formula  functional  remark  energy change on swapping places with a surface atom [eV]
single adsorbed Al atom on Al(111) surface-alloyed with Au to 25% of the top layer  r2SCAN+rVV10  the added element's arrangement is assumed  -0.043
one adsorbed Au atom on an Zn(0001) substrate  r2SCAN+rVV10  -  -0.520
one adsorbed Si atom on an Ir(100) substrate  r2SCAN+rVV10  -  1.078
one adsorbed Ta atom on an Mg(0001) substrate  r2SCAN+rVV10  -  -2.627